GaPt2Mg4Ge (P-6m2) by SevenNet-l3i5 (machine-learned potential) => lowest optical phonon at the zone centre (negative if imaginary) 48.05 cm⁻¹
YLi2NaAs2 (P-3m1) by MACE-MPA-0 (machine-learned potential) => lowest optical phonon at the zone centre (negative if imaginary) 110.1 cm⁻¹
PbCsO6I (P312) by SevenNet-0 (machine-learned potential) => lowest optical phonon at the zone centre (negative if imaginary) 47.34 cm⁻¹
Ti2SiN (R-3m) by DFT-HSE06 => lowest optical phonon at the zone centre (negative if imaginary) 173.3 cm⁻¹
AgLaO3 (R-3c), on the lattice of LaCuO3 by DFT-HSE06 => lowest optical phonon at the zone centre (negative if imaginary) -243.9 cm⁻¹
PbSiO3 (Pm-3m), -1.5% biaxial strain in the (001) plane by DFT-r2SCAN (remark: doubtful: two programs disagree under PBEsol) => lowest optical phonon at the zone centre (negative if imaginary) -110.8 cm⁻¹
Ni3Fe (I4/mmm), on the lattice of FePd3 by DFT-PBEsol => lowest optical phonon at the zone centre (negative if imaginary) 90.68 cm⁻¹
TiCu4S4 (I-42m) by DFT-PBEsol => lowest optical phonon at the zone centre (negative if imaginary) 80.95 cm⁻¹, mean lattice thermal conductivity at 300 K 4.962 W/(m K), lattice thermal conductivity across the c axis at 300 K 5.373 W/(m K), lattice thermal conductivity along the c axis at 300 K 4.139 W/(m K), mean lattice thermal conductivity at 300 K with a single isotope of each element 5.003 W/(m K)
SnNi (P6_3/mmc) by PET-OMat-S (machine-learned potential) => lowest optical phonon at the zone centre (negative if imaginary) 130.9 cm⁻¹
NiCrSe2 (P-31m), on the lattice of TiCrSe2 by DFT-r2SCAN (remark: doubtful) => lowest optical phonon at the zone centre (negative if imaginary) -259.6 cm⁻¹
zinc blende BeTe, +2.25% shear strain between [110] and [001] by DFT-PBEsol => lowest optical phonon at the zone centre (negative if imaginary) 465.3 cm⁻¹, mean lattice thermal conductivity at 300 K 83.41 W/(m K), mean lattice thermal conductivity at 300 K with a single isotope of each element 169.3 W/(m K)
BiCoS (Pmn2_1), +2.25% biaxial strain in the (010) plane by DFT-r2SCAN => lowest optical phonon at the zone centre (negative if imaginary) 81.37 cm⁻¹
W2OF8 (C2/m), +3.6% biaxial strain in the (001) plane, other dimensions held by r2SCAN+rVV10 => lowest optical phonon at the zone centre (negative if imaginary) 19.45 cm⁻¹
V2SiO5 (I4_1/amd) by MACE-MPA-0 (machine-learned potential) => lowest optical phonon at the zone centre (negative if imaginary) 105.3 cm⁻¹
KRbLaYTe4 (P2/m) by DFT-HSE06 => lowest optical phonon at the zone centre (negative if imaginary) 47.19 cm⁻¹
Sc2Se (I4/mmm), on the lattice of Sc2Te by PET-OMAD-S (machine-learned potential) => lowest optical phonon at the zone centre (negative if imaginary) 77.68 cm⁻¹